Computed values

Compound & Symmetry & System & Functional & Net magnetic moment [μB per atom] \\
\hline
Cu4Fe2SiGeS8 & Pm, No. 6 & - & r2SCAN+rVV10 & 0.5 \\
VZrPtS6 & P3m1, No. 156 & lattice fixed to that of HfZrPtS6 & r2SCAN+D3(BJ) & 0.1 \\
Pt3Ni2Au & P4/mmm, No. 123 & at a pressure of 10 GPa & hybrid DFT (HSE06) & 0.5 \\
FeCuC5N6O & I4mm, No. 107 & ε_biax = -1.2% in the (001) plane & r2SCAN+rVV10 & 0.1 \\